DFT results

[revPBE] Mg3ZnO4 (space group P4/mmm): theoretical smallest direct gap = 3.371 eV
[HSE06@PBE] SiS2-type beryllium dibromide, -1.2% uniaxial strain along [001]: theoretical smallest direct gap = 6.666 eV